HSE06 hybrid DFT gives LaNiI (P-3m1) a calculated least direct gap of 0.42 eV.

r²SCAN+rVV10 gives a (100)-oriented HoZnIn<sub>5</sub> surface (P4/mmm) a surface energy of 0.76 J/m2.

r2SCAN meta-GGA gives MnTaO4 (P2/c) a largest atomic moment of 3.26 μB, a magnetisation of 0.00 T and a lead of parallel spins over the best other order of -1 meV per magnetic atom.

DD-r²SCANH predicts that Li<sub>2</sub>V<sub>4</sub>O<sub>11</sub> (C2/m) has an excess of the least direct gap over the band gap by DD-r2SCANH of 0.24 eV.